Simulation summary

| Formula | Symmetry | Theory | Remark | Result |
|---|---|---|---|---|
| orthorhombic In2GaP3 | C222_1, No. 20 | DFT (PBE) | - | enthalpy of formation -0.3 eV/atom |
| tetragonal Nb2VCN2 | I4mm, No. 107 | DFT (r2SCAN) | - | cell parameter a 3.118 angstrom; lattice parameter c 12.97 angstrom; theoretical density 7.290 g cm⁻³; average nearest-neighbor distance 2.114 angstrom |
| Mn5Si3-type V5Si3 | - | WC | doubtful | net spin moment 0.0 μB/atom |
| trigonal In3Ga3P4Sb2 | P3m1, No. 156 | DFT (PBEsol) | - | atomic volume 25 Å^3/atom |